First-principles data

Calculations on Zn+Si co-substituted AlN in the zinc blende structure (cation site fractions: Zn 8.33%, Si 8.33%) (fully relaxed, single Al40Zn4Si4N48 SQS) with PBEsol (remark: not checked against measurements) yield a unit-cell edge length a of 4.373 Å.

Calculations on an inhibitor layer of butyl(dimethylamino)dimethylsilane (bound by SiMe2(nBu)(NMe2) + H* → SiC6H15* + C2H7N) on amorphous SiO2 surface with an OH density of 4.1 nm⁻² (1.45 nm² periodic slab model) with r2SCAN+rVV10 (remark: this method missed its lab check on layers' densities and losses; one patch of a glass that a learned potential made; the slab has a lower form) yield a reaction energy per added molecule from 0 to 0.7 per nm² of -1.31 eV, a reaction energy per added molecule from 0.7 to 1.4 per nm² of -1.09 eV, a reaction energy per added molecule from 1.4 to 2.1 per nm² of -1.27 eV and a reaction energy per added molecule from 2.1 to 2.8 per nm² of -0.64 eV.

With RPBE on r2SCAN+rVV10 geometries, we obtain for single Au atom on freestanding h-BN monolayer with a 21.8° tilt grain boundary of pentagon-heptagon (5-7) pairs containing B-B bonds (remark: the same calculation in r2SCAN+rVV10 missed its lab check) an adsorption energy at the most stable site, relative to the isolated atom (positive = bound) of 0.81 eV, an energy at the top of the pass-through barrier, relative to the atom far from the sheet of 3.75 eV, an energy relative to an adatom on the pristine sheet at its deepest site of -1.00 eV and an ETS for penetration vs. adatom on the pristine sheet of 3.56 eV.

Calculations on a Fe substitutional on Si in 4H-silicon carbide (4H polytype, charge -1, spin 5/2, on the hexagonal site of Si, about C3v symmetry, nucleus: Si with 4 C at 1.84 to 1.90 Å, 3.08 Å from the atom with the most spin, mean of 6 alike) with r2SCAN on HSE06 geometries (remark: the isotropic part lacks core polarization) yield an isotropic hyperfine constant a(²⁹Si) of -4.37 MHz and an anisotropic ²⁹Si hyperfine constant b (A∥ = a + 2b) of -0.60 MHz.

Calculations on a slab model of the monoclinic ZrO2 (-111) surface (P21/c, free-standing, 6 cation layers) (clean film with 1 Sr on the Zr sublattice and 1 O vacancy per cell (A = 44 Å²), Sr in the center layers) with r2SCAN+rVV10 (remark: not checked against measurements) yield a mean CN_eff(Sr) of 6.4, an average nearest-neighbor bond length of Sr of 2.453 Å, an average Bader charge on the strontium atoms of 1.60 e, a smallest separation between strontium and a vacant oxygen site of 1.68 Å and a change in bond vectors far from the dopant atoms (mean) of 0.05 Å.

Calculations on the gas-phase reaction Cu(acac)2 → Cu(acac) + acac (acac: acetylacetonate) with ωB97M-V//PBE0-D3(BJ) in PySCF (remark: not checked against measurements) yield a ΔH_rxn at 298 K of 276.9 kJ/mol.

With r2SCAN+rVV10, we obtain for layered h-AlN (constrained flat) with 12.5 cat.% Zn and charge-compensating nitrogen vacancies (4.17% of N sites) (fully relaxed, single Al42Zn6N46 SQS) a mean Bader charge on Al atoms of 2.52 e, a mean Bader charge on Zn atoms of 1.07 e and a mean Bader charge on N atoms of -2.44 e.

Calculations on a shorted capacitor of polar (Pca21) Hf0.5Zr0.5O2 (111) between Ir(111) electrodes (8 cation planes thick, ordered alloy, fcc Ir strained to fit the film, abrupt single-domain model, polarization counted from cubic fluorite) with r2SCAN+rVV10 (remark: not checked against measurements) yield a second in-plane principal strain ε2 of the electrode lattice-matched to the film (tension positive) of -0.8 % and an upper principal value of the electrode's lattice-mismatch strain when fitted to the film (positive if stretched) of 1.8 %.

With r2SCAN + T-matrix and Boltzmann transport, we obtain for Ge on Si's site in β-Si3N4 in P63/m (neutral, 1e20 defects/cm³, averaged over directions) (remark: this method missed its lab check; this method makes the pure crystal's conductivity far too high; a defect's relative effect may be much too large) a suppression of the phonon thermal conductivity at room temperature of 48 %.

With r2SCAN with half a core hole, we obtain for an O atom (neighbours Zn at 1.88 Å (which has 4 O), Zn at 2.00 Å (5 O), Zn at 2.05 Å (4 O), In at 2.16 Å (6 O)) in amorphous InGaZnO_x (In/Ga/Zn molar ratio 1/3/6) (quenched structure 4 without defects, reorganized into a lower-energy form, spectrum broadened by 1 eV, energy scale aligned using the measured ZnO peak) (remark: such values missed their lab check; a learned potential made the glass) a photon energy at which the O K-edge absorption cross section first reaches 0.25 Mb of 531.95 eV, a center of gravity of the O K-edge absorption from 528 to 548 eV of 538.95 eV, an O K-edge XAS peak position (1st of 3 peaks) of 534.5 eV, an O K-edge absorption peak energy (2nd of 3 peaks) of 536.5 eV and a hν at O K-edge XAS peak 3 of 3 of 545.0 eV.

With CCSD(T)//ωB97X-D3(BJ), we obtain for the OH⁻ + Cl dissociation channel of electron attachment to an isolated HOCl molecule (remark: not checked against measurements) a 0 K thermochemical threshold energy of 0.52 eV.

With r2SCAN+rVV10, we obtain for bis(ethylcyclopentadienyl)ruthenium adsorbed on a full inhibitor layer of 1,3-dimethylimidazol-2-ylidene (bound by IMe → C5H7N2* + ½ H2; 3.4 per nm²) on clean (100)-oriented TiN surface (1.78 nm² periodic slab model) (remark: its electronic state is in doubt) a shortest H···H distance between the molecule and an inhibitor of 2.14 Å, a Ru height of the precursor above the pristine layer's top heavy atom of 2.0 Å and a net QTAIM (Bader) charge of the adsorbed species of 0.00 e.

With LAK on r2SCAN geometries, we obtain for an O atom (bonded to 2 Ga and 1 Zn; 3.06 Å from the defect) at interstitial H (charge -1; as H on metal; nearest metals Ga at 1.7 Å, Zn at 1.7 Å, Ga at 3.0 Å, In at 3.3 Å and Ga at 3.4 Å) in amorphous-phase InGaZnO4 (remark: such values missed their lab check; a learned potential made the glass; the structure isn't a minimum in HSE06; usually not the lowest form at this charge; the sign means little, as η is near 1) a NQCC C_Q for ¹⁷O of -3.15 MHz.

With transition-state theory on optB88-vdW//r2SCAN+rVV10, we obtain for the reaction [C2H3O2]* + Mo(NtBu)2(NMe2)2 → NMe2* + [C2H3O2]Mo(NtBu)2(NMe2)* (Mo(NtBu)2(NMe2)2 = bis(tert-butylimido)bis(dimethylamido)molybdenum) at a full inhibitor layer of acetic acid (bound by AcOH → C2H3O2* + ½ H2; 7.4 per nm²), less one molecule per cell, on clean (110) surface of tungsten (10 Pa gas pressure, 1.48 nm² cell) (remark: not checked against measurements; from a constrained structure, not a true saddle; the final products' energy is unknown; with estimated vibrations) a log10 of the net turnover frequency in s⁻¹ at 150 °C, neglecting competing reactions of -56.2, a log10 of the net turnover frequency in s⁻¹ at 250 °C, neglecting competing reactions of -46.8 and a log10 of the net turnover frequency in s⁻¹ at 350 °C, neglecting competing reactions of -40.3.

Calculations on an isolated pair of neutral Al and Pd atoms (lowest electronic state found, relative to the separate atoms) with scalar-relativistic PBE0 (remark: not checked against measurements) yield a pair interaction energy at an interatomic distance of 0.5 Å of 1132.1 eV, a pair interaction energy at an interatomic distance of 0.6 Å of 644.7 eV, a pair interaction energy at an interatomic distance of 0.7 Å of 390.1 eV, a pair interaction energy at an interatomic distance of 0.8 Å of 244.7 eV, a pair interaction energy at an interatomic distance of 0.9 Å of 155.1 eV and a pair interaction energy at an interatomic distance of 1 Å of 97.07 eV.

Calculations on CH4* on CHC-precovered Rh(111), 4.0 CHC nm⁻² (periodic surface cell of 1.01 square nanometres) with rev-vdW-DF2 (remark: this method missed its lab check on clean surfaces; the surface itself rearranges) yield an adsorption energy E_ads (negative = bound) of -0.22 eV and a ΔE_ads relative to the clean surface (positive = weaker adsorption) of -0.08 eV.